With HSE03, we obtain for ordered InSb0.25As0.5P0.25 in P-42m (remark: doubtful: it includes the strain energy of another functional's geometry) a mixing enthalpy with respect to P-43m In4As3P and P-43m In4Sb3P of 14.25 meV/atom.